First-principles data

When gaseous MnO2Cl (name: chlorodioxomanganese) is calculated with binary-encounter-Bethe (BEB) theory on Hartree-Fock orbitals with an ωB97M-V threshold (remark: not checked against measurements; its ionization threshold is unsure; Hartree-Fock's electronic state may differ from DFT's; a ground state's spin is unsure), the total electron-impact ionization cross section at 12 eV is 0.0585 Å², the total electron-impact ionization cross section at 15 eV is 0.672 Å², the total electron-impact ionization cross section at 20 eV is 2.17 Å², the total electron-impact ionization cross section at 30 eV is 4.63 Å², the total electron-impact ionization cross section at 50 eV is 6.97 Å² and the total electron-impact ionization cross section at 70 eV is 7.72 Å².

When the gas-phase ion-pair formation e⁻ + MoO2(Me-amd) → MoO(Me-amd)⁺ + O⁻ + e⁻ (Me-amd: N,N'-dimethylacetamidinato) is calculated with B2GP-PLYP-D3(BJ)//ωB97X-D3(BJ) (remark: not checked against measurements), the thermochemical threshold energy at 0 K is 11.88 eV.

When the reactant complex of the gas-phase ligand exchange CuCl + SiH2I2 → CuI + SiH2ClI (singlet) is calculated with PBE0-D3(BJ)//ωB97X-D3(BJ) (remark: not checked against measurements), the enthalpy at 298 K relative to the separated reactants is -106.3 kJ/mol.

We ran ωB97M-V/SMD//B3LYP-D4 on the breaking of the Ge-Ge bond by HF in aqueous solution (SiGe modeled as the cluster Ge(GeH3)(SiH3)(OH)-GeH3) (3 additional explicit water molecules, 1 M etchant, direct pathway without an adduct, not the lowest path found) (remark: this method missed its lab check; rough, as a constrained structure stands in for a saddle; ωB97M-V's barriers for Ge and SiGe are far above those from measured etch rates) and found that its Gibbs energy barrier at 25 °C (largest rise from the reactants or any minimum reached first) is 136.9 kJ/mol.

When an O atom (bonded to 3 Zn at 1.87 to 1.93 Å) in amorphous In-Ga-Zn-O (In:Ga:Zn = 2:2:1) (defect-free, melt-quenched sample 2) is calculated with r²SCAN (remark: such values missed their lab check; a learned potential made the glass), the quadrupole coupling C_Q of ¹⁷O is 4.75 MHz and the field-gradient asymmetry η is 0.40.

When the fourth intermediate in the aqueous cleavage of the Si-N bond of Si(NH2)2F-NHSiH3 (a cluster model of silicon nitride) by NH3 (3 further explicit waters, etchant at 1 mol/L, associative path; at this point: adduct) is calculated with ωB97M-V/SMD//B3LYP-D4, the Si-N Wiberg bond order (bond to the leaving group) is 0.46, the intrinsic atomic orbital charge on the central Si is 1.76 e, the intrinsic atomic orbital charge on the leaving N is -0.95 e and the Si-O Wiberg bond order (new bond) is 0.62.

We ran r²SCAN on rhenium on the silicon site in beta-Si3N4 (spin magnetic moments of 2 and 1 μB in charge states +1 and 0, respectively) (remark: such values missed their lab check) and found that its relaxation energy (charge +1, from the geometry of charge 0) is 0.61 eV, its Huang Rhys factor (charge +1, from the geometry of charge 0) is 14, its effective phonon energy (charge +1, along the +1/0 configuration coordinate) is 33 meV, its relaxation energy (charge 0, from the geometry of charge +1) is 0.60 eV, its Huang Rhys factor (charge 0, from the geometry of charge +1) is 13 and its effective phonon energy (charge 0, along the +1/0 configuration coordinate) is 33 meV.

We ran HSE06 (partly with r2SCAN force constants) + T-matrix and Boltzmann transport on a substitutional ruthenium impurity in diamond (C) (neutral, defect concentration 1 × 10²⁰ cm⁻³) (remark: the same calculation in r2SCAN missed its lab check; from a small supercell, whose images affect the defect strongly) and found that its lattice thermal conductivity at 300 K (with only the defect's mass change) is 590 W/(m K) and its lattice thermal conductivity at 300 K (with only the defect's force-constant change) is 1120 W/(m K).

We ran r²SCAN on an O atom (bonded to 3 In and 1 Zn; 3.64 Å from the defect) at an O vacancy (charge 0; the missing O was bonded to 1 In, 2 Ga and 1 Zn; nearest metals Ga at 1.5 Å, In at 1.9 Å, Zn at 2.0 Å, Ga at 2.4 Å and In at 3.2 Å) in amorphous In-Ga-Zn-O (In:Ga:Zn = 2:1:3) (remark: such values missed their lab check; a learned potential made the glass) and found that its quadrupole coupling C_Q of ¹⁷O is 2.93 MHz and its field-gradient asymmetry η is 0.34.

When the gas-phase dissociation CoCp(CO)(N2) → CoCp(N2) + CO is calculated with r2SCAN-D4//ωB97X-D3(BJ) (remark: not checked against measurements; a ground state's spin is unsure), the bond dissociation energy at 0 K is 1.78 eV.

We ran rev-vdW-DF2//r2SCAN+rVV10 on the reaction H2(g) + Cl* → H* + HCl(g) (exchange with a surface group; the two bonds swap partners) at a surface Si atom on Cl-covered Si(001)-2×1, strained by −1.5% in its plane (2.29 nm² cell) (remark: not checked against measurements) and found that its activation barrier (from the adsorbed state) is 2.00 eV, its transition-state energy (relative to the separated reactants) is 1.97 eV and its reverse barrier (from the adsorbed products) is 1.35 eV.

We ran HSE on interstitial O in amorphous InGaZnO4 of low density (4.75 g/cm³) (at a site where it rests at charge 0 as a peroxide ion, with O bonded to Zn at 1.95 Å, In at 2.15 Å, and O bonded to Zn at 2.12 Å, In at 2.29 Å, In at 2.31 Å) (remark: a learned potential made the glass; not checked against measurements, and a related check on crystals missed; the RPA puts such levels lower in energy; one site in one model) and found that its transition level below conduction band (0/-2) is 1.06 eV.

When a single gas-phase pair of neutral Se and Zr atoms (lowest-lying state found, classical elastic scattering, repulsive part of the interaction, vs. relative kinetic energy) is calculated with scalar-relativistic r2SCAN (remark: not checked against measurements), the momentum-transfer cross section (at 100 eV) is 4.66 Å², the momentum-transfer cross section (at 300 eV) is 2.86 Å², the momentum-transfer cross section (at 1000 eV) is 1.50 Å² and the momentum-transfer cross section (at 3000 eV) is 0.802 Å².

We ran LC-ωPBE-D3(BJ)/SMD//B3LYP-D4 on the aqueous cleavage of the B-O bond of B(OH)2-OSi(OH)3 (a cluster model of borosilicate glass) by water (helped by ethylenediamine) (3 further explicit waters, etchant at 1 mol/L, associative path) (remark: this method missed its lab check; in ωB97M-V/SMD it lies below a neighboring minimum, so is no barrier from that side) and found that its Gibbs energy of the second transition state relative to the separated reactants (2 H transfers, 25 °C) is 19.9 kJ/mol.

We ran harmonic transition-state theory on rev-vdW-DF2 on HCN(ads) → CH(ads) + N(ads) on C54-TiSi2(131) (Si/Ti termination, a < b < c) (remark: this method missed its lab check on barriers; the surface itself rearranges) and found that its log10 of the forward rate constant in s⁻¹ (200 °C) is 6.5, its log10 of the forward rate constant in s⁻¹ (300 °C) is 7.6 and its log10 of the forward rate constant in s⁻¹ (400 °C) is 8.5.

We ran r²SCAN on a Ga atom (bonded to 4 O; 3.53 Å from the defect) at an O vacancy holding one H (charge -1; as H on metal; the missing O was bonded to 1 In and 3 Zn; nearest metals Ga at 1.5 Å, In at 1.8 Å, Zn at 2.5 Å, Zn at 2.6 Å and Zn at 3.3 Å) in amorphous In-Ga-Zn-O (In:Ga:Zn = 1:1:4) (remark: not checked against measurements; a learned potential made the glass; metals trap two of the electrons, and in HSE06 such forms are almost never as stable as charge +1; without the cell's charged background, about 0.2 eV higher per unit of positive charge; with the core hole its sign may differ) and found that its initial-state Ga 1s binding-energy shift (relative to its element's mean in the defect-free film) is 0.05 eV and its initial-state Ga 1s binding-energy shift (relative to the same atom without the defect) is -0.03 eV.

We ran LAK on r2SCAN geometries on an O atom (bonded to 2 In and 1 Ga; 3.54 Å from the defect) at interstitial H (charge -1; as a hydroxyl; nearest metals Zn at 2.3 Å, Ga at 2.4 Å, Zn at 2.7 Å, In at 2.8 Å and Ga at 2.8 Å) in amorphous In-Ga-Zn-O (In:Ga:Zn = 3:1:2) (remark: such values missed their lab check; a learned potential made the glass; it may ionize in a larger cell; metals trap two of the electrons, and in HSE06 such forms are almost never as stable as charge +1; includes a lasting rearrangement of the glass) and found that its quadrupole coupling C_Q of ¹⁷O is -2.39 MHz.

We ran RPBE//rev-vdW-DF2 on the step RhH* + H* ⟶ H2* + Rh* on the Rh(111) slab (remark: this method puts whole depositions too far uphill) and found that its reaction energy (each species adsorbed separately) is 0.61 eV.

When the reaction O-[C5H13O2Si]* + MoO2Cl2 → O-MoOCl2(O[C5H13O2Si])* at a full inhibitor layer of trimethoxy(propyl)silane (bound by Si(nPr)(OMe)3 + H* → SiC5H13O2* + CH4O; 2.8 per nm²) on amorphous SiO2 surface bearing 4.1 OH groups per nm² (surface cell area 1.45 nm², p = 10 Pa) is calculated with transition-state theory on r2SCAN+rVV10 (remark: not checked against measurements; one patch of a glass that a learned potential made; the product can fall back, so it assumes a further step that takes 1 s; the slab has a lower form; with estimated vibrations), the log10 of the net rate per site in s⁻¹, ignoring competing reactions (250 °C) is -11.8, the log10 of the net rate per site in s⁻¹, ignoring competing reactions (400 °C) is -12.4 and the log10 of the net rate per site in s⁻¹, ignoring competing reactions (550 °C) is -12.8.

We ran rev-vdW-DF2 on the splitting of surface-bound BHN(C(CH3)(NCH3))(CH3) into surface-bound BN(C(CH3)(NCH3))(CH3) and one hydrogen adatom on the (111) face of copper (remark: this method missed its lab check) and found that its activation barrier from the adsorbed reactant is 0.34 eV.

We ran HSE06 on r2SCAN geometries on a Ga atom (bonded to 4 O; 3.43 Å from the defect) at an O vacancy (charge +2; the missing O was bonded to 1 In, 1 Ga and 1 Zn; nearest metals Zn at 2.4 Å, In at 2.9 Å, Ga at 3.2 Å, Ga at 3.3 Å and Ga at 3.4 Å) in amorphous In-Ga-Zn-O (In:Ga:Zn = 1:3:2) (remark: such values missed their lab check; a learned potential made the glass) and found that its quadrupole coupling C_Q of ⁷¹Ga is -14.1 MHz.

We ran PBEsol on r2SCAN+rVV10 geometries on the 4-cation-layer brookite TiO2(001) slab in vacuum (orientation given in the axes of a 9.2 × 5.4 × 5.1 Å cell, both faces clean) (remark: not checked against measurements; these methods wrongly put other TiO2 phases below rutile) and found that its energy relative to the bulk rutile (P42/mnm) phase is 376.4 meV per cation and its energy of the crystal that it was cut from relative to the bulk rutile (P42/mnm) phase is -41.9 meV per cation.

When gas-phase RuCl3⁺ production via e⁻ + RuCl3(OH) → RuCl3⁺ + OH + 2e⁻ is calculated with B2GP-PLYP-D3(BJ)//ωB97X-D3(BJ) (remark: not checked against measurements), the thermochemical threshold energy at 0 K is 12.06 eV.

When polar orthorhombic (Pca21) HfO2 with Sr on 6.25% of the cation sites and compensating vacancies on 3.12% of the O sites (stress-free, one quasi-random Hf30Sr2O62 cell, lowest unconstrained path found for polarization reversal in 32 formula units) is calculated with r²SCAN (remark: not checked against measurements), the switching barrier is 28.2 meV per formula unit.

When gaseous SiF(NH3)⁻ (triplet, in loosely held pieces, anion of: amminefluorosilicon) is calculated with B2GP-PLYP-D3(BJ)//ωB97X-D3(BJ) (remark: the singlet is spin-contaminated, so the true gap is probably about twice this), the electronic energy of the singlet relative to the triplet is 0.22 eV.

We ran PBE0-D3(BJ)//ωB97X-D3(BJ) on gaseous CrCl3 (name: chromium trichloride) (remark: not checked against measurements) and found that its vertical ionization energy is 10.44 eV, its adiabatic ionization energy is 10.24 eV, its vertical electron affinity is 2.94 eV, its adiabatic electron affinity is 3.60 eV and its anion vertical detachment energy is 4.22 eV.

When the aqueous oxidation of the Ge-Ge bond of GeH2(GeH3)-GeH3 (a cluster model of germanium) by HOCl (3 further explicit waters, etchant at 1 mol/L, one-step oxidation) is calculated with r2SCAN-D4/SMD//B3LYP-D4 (remark: this method missed its lab check), the Gibbs energy of the reactant complex relative to the separated reactants (25 °C) is 26.5 kJ/mol, the Gibbs energy of the transition state relative to the separated reactants (2 Ge-O bonds form, Ge-Ge breaks, O-Cl breaks and H transfer, 25 °C) is 90.0 kJ/mol and the Gibbs energy of the product complex relative to the separated reactants (25 °C) is -269.3 kJ/mol.

We ran r2SCAN+rVV10 on r2SCAN geometries on Ga interstitial in a-Si4O5N2 (average of the lowest-energy sites of the cells) (remark: not checked against measurements; a learned potential made the glass; charge or spin leaves the guest in some cells) and found that its transition level above valence band (+2/+1) is 0.28 eV.

We ran scalar-relativistic ωB97M-V on a single gas-phase pair of neutral W and Ir atoms (ΔE = E_pair − ΣE_atom, lowest electronic state identified) (remark: not checked against measurements) and found that its interaction energy (0.45 Å apart) is 7506.3 eV, its interaction energy (0.5 Å apart) is 5278.4 eV, its interaction energy (0.6 Å apart) is 2661.5 eV, its interaction energy (0.7 Å apart) is 1448.6 eV, its interaction energy (0.8 Å apart) is 822.8 eV and its interaction energy (0.9 Å apart) is 479.6 eV.

We ran r²SCAN on an O atom (bonded to 4 Ga; 3.86 Å from the defect) at interstitial H (charge +1; as a hydroxyl; nearest metals Ga at 2.3 Å, Ga at 2.6 Å, Ga at 2.7 Å, Ga at 2.8 Å and Ga at 2.9 Å) in amorphous Ga2O3 (remark: such values missed their lab check; a learned potential made the glass; includes a lasting rearrangement of the glass) and found that its quadrupole coupling C_Q of ¹⁷O is 2.84 MHz and its field-gradient asymmetry η is 0.59.

When an O atom (bonded to 1 In and 3 Zn; 2.63 Å from the defect) at an O vacancy (charge 0; the missing O was bonded to 1 In and 3 Zn; nearest metals Zn at 1.7 Å, Zn at 1.9 Å, In at 2.2 Å, Zn at 2.4 Å and Zn at 3.1 Å) in a-In-Zn-O (cation ratio In:Zn = 1:3) is calculated with r²SCAN (remark: not checked against measurements; a learned potential made the glass; it may ionize in a larger cell; with the core hole its sign may differ), the initial-state O 1s binding-energy shift (relative to its element's mean in the defect-free film) is -0.37 eV and the initial-state O 1s binding-energy shift (relative to the same atom without the defect) is 0.16 eV.

We ran rev-vdW-DF2//r2SCAN+rVV10 on 1,2,4-triazole adsorbed on clean (0001) facet of Ru (surface cell area 1.01 nm²) (remark: this method missed its lab check on desorption) and found that its molecular adsorption energy (negative if bound) is -1.29 eV.